First-principles data

When a 2D form of CoCl₂ (cobalt dichloride) (+1% uniaxial strain in its plane, at right angles to a shortest lattice vector) is calculated with MACE-MPA-0 (machine-learned potential), the energy difference ΔE with respect to the unstrained lattice is 0.429 meV per atom and the σ_2D (uniaxial, tensile positive) is 0.376 N/m.
When AuHgPb₈ [C222, no. 21] (+1.5% biaxial strain in the (010) plane) is calculated with MACE-MPA-0 (machine-learned potential), the energy difference ΔE with respect to the unstrained lattice is 0.597 meV per atom and the average of the two in-plane principal stresses (tension taken as positive) is 0.209 GPa.